Computed values

## Au2Ni(001) (C2/m), d_slab = 13.4 Å
HSE06 hybrid DFT results
net spin moment: 0.33 μ_B/atom

## SrZnBi2 (I4/mmm), neutral C interstitial, 32-atom cell, from the pure elements
HSE06 hybrid DFT results
remark: doubtful: it includes the strain energy of another functional's geometry
defect formation enthalpy ΔH_f: 4.75 eV

## AuPd3Sb8(0001) (R-3), d_slab = 7.5 Å
r2SCAN+SOC results
remark: doubtful: it includes the strain energy of another functional's geometry
surface energy γ: 0.94 J m-2

## YSc2S3 (P-3m1), neutral Y vacancy, 24-atom cell, from the pure elements
r2SCAN meta-GGA results
remark: doubtful
defect formation enthalpy ΔH_f: 0.93 eV

## CoTa2 (I4/mcm), Fe dopant on a Co site (Fe_Co), 1-in-8 replacement
DFT (PBEsol) results
density of states within about 0.4 eV of the Fermi energy: 0.949 states/eV per atom

## Pb3Sr5F (Fmmm), neutral Sr vacancy (V_Sr) (4-fold site), 36-atom supercell, referenced to the pure elements
HSE06 hybrid DFT results
remark: doubtful: it includes the strain energy of another functional's geometry
defect formation enthalpy ΔH_f: 2.37 eV

## IrCs3F6(010) (C2/m), d_slab = 12.8 Å
HSE06 hybrid DFT results
average nearest-neighbor distance: 2.286 Å
z_max − z_min of the slab's atomic positions: 12.04 Å
separation of the closest pair of atoms: 1.989 Å

## SnZr2 (I4/mcm), neutral interstitial B (B_i), 24-atom supercell
DFT-LDA results
density of states within about 0.4 eV of the Fermi energy: 0.650 states/eV per atom